Simulation summary

When Ba₃La₂Bi₃ (P6₃/mcm, no. 193) is calculated with r2SCAN+rVV10, the largest atomic magnetic moment is 0.38 Bohr magnetons, the volume magnetization μ_0M is 0.00 T, the absolute value of the spin polarization at E_F is 0.00 % and the ferromagnetic stabilization energy relative to the lowest competing magnetic order is -5 meV per magnetic atom.
We ran r²SCAN on the (01-13) surface of TiMo₃C₄ (P-3m1, no. 164) and found that its work function is 4.14 eV.
We ran r²SCAN on normal spinel dimagnesium titanate and found that its electronic dielectric permittivity ε_el (r2SCAN meta-GGA) is 3.56.
We ran r²SCAN on TiVC2 (P63/mmc) and found that its formation energy from the elements is -0.71 eV atom⁻¹.